Calculations on the (105) surface of GeTh (space group I41md, #109) with DFT-r2SCAN yield a surface energy of 0.9 J/m2.